Simulation summary

When interstitial H next to interstitial O in HfO2 (Pca21) (in its lowest form at each charge) is calculated with DFT-r2SCAN (remark: not checked against measurements), the relaxation volume for q = -1, E_F at the VBM is 9.8 Å³, the relaxation volume in charge state -1 with the Fermi level at the conduction band minimum is 8.0 Å³, the strain derivative of the defect formation energy, dE_f/dε, for biaxial tension in the (001) plane, q = -1, E_F at the VBM is -108 meV/% and the dE_f/dε (uniaxial stress ∥ [100], tensile ε > 0, q = -1, E_F = E_VBM) is -32 meV/%.
We ran DFT-PBEsol on Ge in an interstitial position (Ge(i)) in bixbyite In2O3 (in the lowest form on its migration path) (remark: a rival form or path lies close; not checked against measurements) and found that its relaxation volume for q = +2, E_F at the VBM is 17.3 Å³ and its relaxation volume in charge state +2 with the Fermi level at the conduction band minimum is 27.9 Å³.
When Si-site P adjacent to O in an interstitial position (P(Si)–O(i)) in beta-Si3N4 (in its lowest form at each charge) is calculated with DD-r2SCAN (remark: the pair may not be bound; not checked against measurements), the relaxation volume for q = +1, E_F at the VBM is 3.4 Å³, the relaxation volume in charge state +1 with the Fermi level at the conduction band minimum is 5.7 Å³, the strain derivative of the defect formation energy, dE_f/dε, for biaxial tension in the (001) plane, q = +1, E_F at the VBM is -144 meV/%, the minimum ∂E_form/∂ε over orientations, uniaxial tension along [100] with lateral relaxation, charge state +1, Fermi level at E_v is -173 meV/% and the max ∂E_form/∂ε for [100] uniaxial stress, tension positive, maximum taken over orientations, charge state q = +1, ε_F = VBM is 36 meV/%.
When a substitutional B impurity adjacent to a substitutional Ga impurity (B(Si)–Ga(Si)) in Si (in its lowest form at each charge) is calculated with HSEsol (remark: the spin is unsure), the V_rel (q = 0) is -8.0 Å³, the formation energy sensitivity to equibiaxial tensile strain in the (001) plane for the defect with charge 0, ∂E_form/∂ε is 62 meV/%, the strain sensitivity of the defect formation energy under [110] uniaxial tensile stress, signed minimum over orientations (q = 0) is 5 meV/% and the strain derivative of the defect formation energy for uniaxial stress along [110] (tensile strain positive), charge state 0, maximum over defect orientations is 53 meV/%.